DFT results

| Crystal | System | Theory | Remark | Result |
|---|---|---|---|---|
| AbA BcB CaC BcB stacked WS₂ multilayer (layer number N = 4) | sites lettered from the bottom, anions in capitals | rev-vdW-DF2 | not checked against measurements; this method probably binds layers somewhat too strongly | interlayer binding energy (per interface) 22.51 meV/Å² |
| WSe₂(bottom)/MoSe₂(middle)/WSe₂(top) trilayer in AbA CaC AbA registry | sites lettered from the bottom, anions in capitals, strained to a common lattice | rev-vdW-DF2 | not checked against measurements; sensitive to the choice of valence shells | interlayer binding energy (per interface) 22.46 meV/Å² |
| AbA/BcB/AbA/CaC/AbA-stacked 5-layer MoSe₂ | sites lettered from the bottom, anions in capitals | r2SCAN+rVV10 | not checked against measurements | interlayer binding energy (per interface) 21.73 meV/Å² |
| monolayer GaSe-type InS on a polar monolayer of α-In2Se3-type Ga2Se3 | 1×1 on 1×1 cells, the polar layer strained to fit, the polar layer's dipole away from GaSe-type InS, which lies on its sixfold side | r2SCAN+rVV10 | not checked against measurements | interlayer binding energy 15.73 meV/Å²; interlayer spacing between the facing atomic planes 3.070 Å; electrostatic potential step (vacuum above minus below) -1.188 V; electron transfer from the polar layer to GaSe-type InS -0.44 ×10¹² cm⁻² |